formula; symmetry; theory; remark; result
ML ZrNCl on a NbS2 electrode; -; r2SCAN+rVV10; -; "unrelaxed separation energy per unit area 0.242 J/m^2; equilibrium interlayer distance d_eq 3.29 angstrom; work function Φ of the contact 6.28 eV; vacuum level change (sheet-covered minus bare surface) -0.134 eV"
ZnSnAs2(110) deposited on CaH2(100); -; r2SCAN+rVV10; -; "work of separation W_sep 0.939 J/m^2; shortest film–substrate distance 1.57 angstrom; potential step due to the interface dipole 1.07 eV"
LaOBr/PtSe2 heterobilayer; -; HSE06 with r2SCAN's spin-orbit shift; -; "theoretical bandgap of PtSe2 1.74 eV; theoretical bandgap of LaOBr 5.54 eV"
Ta(110) deposited on SrS2(001); -; r2SCAN+rVV10; this method failed a lab check: work of separation; work of separation W_sep 3.62 J/m^2
MoSTe/GaSe heterobilayer; -; r2SCAN+rVV10; -; "interlayer binding energy 14.7 meV/Å^2; van der Waals gap 3.71 angstrom; interface dipole barrier -0.0551 eV"
film of W2C(101) on GaGeTe(0001); -; r2SCAN+rVV10 with HSE06 band edges; this method failed a lab check: a barrier's change between two metals on one substrate; "φ_Bn 0.639 eV; φ_Bp 0.165 eV"
R3m NiS(02-21) on P42/nmc ZrO2(001); -; r2SCAN+rVV10; -; "shortest film–substrate distance 1.89 angstrom; potential step due to the interface dipole 0.467 eV"
Co21Ga2B6; Fm-3m; DFT (r2SCAN); -; misfit strain for the best simple symmetry-preserving match to MgAl2O4(001) 10 %
Fm-3m Pd(111) on Fd-3m ZrW2(111); -; r2SCAN+rVV10; -; "work of separation W_sep 5.59 J/m^2; shortest film–substrate distance 2.66 angstrom; contact potential across the interface 0.317 eV"
Tl/AlP(001); -; r2SCAN with HSE06 band edges; "this method failed a lab check: a barrier's change between two contacts on one III–V crystal; this method failed a lab check: a barrier's change between two nitrides or other such compounds on Si or Ge"; "φ_Bn 0.996 eV; φ_Bp 1.26 eV"
B13C2(01-15) deposited on Si(110); -; r2SCAN+rVV10; -; "shortest film–substrate distance 1.83 angstrom; potential step due to the interface dipole 0.216 eV"
NbO2(100)/ZrSiO4(100) stack; -; r2SCAN+rVV10 with HSE06 band edges; -; "E_v(NbO2) - E_v(ZrSiO4) 4.01 eV; E_c(NbO2) - E_c(ZrSiO4) -0.968 eV"
CuCrO2(11-20)/4H SiC(10-10) stack; -; r2SCAN+rVV10 with HSE06 band edges; -; "E_v(CuCrO2) - E_v(SiC) -0.0176 eV; E_c(CuCrO2) - E_c(SiC) 0.101 eV"
ZnSe(110)/SrTiO3(100) stack, coincidence cell 3; -; r2SCAN+rVV10 with HSE06 band edges; -; "E_v(ZnSe) - E_v(SrTiO3) 0.845 eV; E_c(ZnSe) - E_c(SrTiO3) -0.149 eV"
InSb(110)/PbTe(110) stack, coincidence cell 2; -; r2SCAN+rVV10 with HSE06 band edges; -; "E_v(InSb) - E_v(PbTe) 0.396 eV; E_c(InSb) - E_c(PbTe) 0.0996 eV"
P42/mbc PdSe(100) on Fd-3m Ge(111); -; r2SCAN+rVV10 with HSE06 band edges; -; "E_v(PdSe) - E_v(Ge) -0.637 eV; E_c(PdSe) - E_c(Ge) -0.400 eV"
In0.3125Ga0.6875As0.5P0.5/In0.1875Ga0.8125As0.8125P0.1875 on GaAs(001); -; HSE06+SOC; -; "E_c(In0.1875Ga0.8125As0.8125P0.1875) - E_c(In0.3125Ga0.6875As0.5P0.5) -0.0911 eV; E_v(In0.3125Ga0.6875As0.5P0.5) - E_v(In0.1875Ga0.8125As0.8125P0.1875) -0.136 eV; theoretical bandgap of In0.3125Ga0.6875As0.5P0.5 1.46 eV; theoretical bandgap of In0.1875Ga0.8125As0.8125P0.1875 1.23 eV"
HfRu on an a-HfO2 substrate; -; r2SCAN with HSE06 band edges; "a learned potential made the glass; doubtful"; φ_Bp 4.14 eV
AlB2-type YSi2(10-10) deposited on Bi2O2Se(103); -; r2SCAN+rVV10; this method failed a lab check: work of separation; work of separation W_sep 1.21 J/m^2
Fd-3m ZnRh2O4(100) on Fm-3m AgBr(100); -; r2SCAN+rVV10; -; "work of separation W_sep 1.09 J/m^2; shortest film–substrate distance 2.22 angstrom; potential step due to the interface dipole -0.256 eV"
Mo(110) bonded to CaO(110); -; r2SCAN+rVV10; this method failed a lab check: a work of adhesion's change between two substrates; "work of separation W_sep 1.61 J/m^2; adhesion energy W_ad (capped at twice the metal's surface energy) 1.61 J/m^2; angle of contact 121 deg"
Fm-3m PbSe(110) on F-43m ZnS(110); -; r2SCAN+rVV10 with HSE06 band edges; -; "E_v(PbSe) - E_v(ZnS) 1.22 eV; E_c(PbSe) - E_c(ZnS) -1.88 eV"
GaSb0.6875As0.3125/GaSb interface, strained to GaSb0.6875As0.3125 (001); -; HSE06+SOC; -; "E_c(GaSb) - E_c(GaSb0.6875As0.3125) 0.342 eV; E_v(GaSb0.6875As0.3125) - E_v(GaSb) -0.246 eV; theoretical bandgap of GaSb0.6875As0.3125 0.605 eV; theoretical bandgap of GaSb 0.701 eV"
BiOF(001)/Ta3N5(110) stack; -; r2SCAN+rVV10 with HSE06 band edges; -; "E_v(BiOF) - E_v(Ta3N5) -2.21 eV; E_c(BiOF) - E_c(Ta3N5) -0.244 eV"